Simulation summary

When Sr substituting for Si in hafnon (HfO4Si) is calculated with HSE (remark: this charge state isn't settled), the nearest-neighbour distance dNN of Sr (neighbour: O), charge +4 is 2.36 Å, the off-centre displacement of the Sr atom at charge +4 is 1.07 Å, the nearest-neighbour distance dNN of Sr (neighbour: O), charge +3 is 2.27 Å, the off-centre displacement of the Sr atom at charge +3 is 0.95 Å, the nearest-neighbour distance dNN of Sr (neighbour: O), charge +2 is 2.26 Å and the off-centre displacement of the Sr atom at charge +2 is 0.82 Å. We ran DD-RSH-CAM on Sr substituting for Al in Al2MgO4 spinel in #227 (remark: this charge state isn't settled) and found that its nearest-neighbour distance dNN of Sr (neighbour: O), charge +3 is 2.20 Å and its off-centre displacement of the Sr atom at charge +3 is 0.31 Å.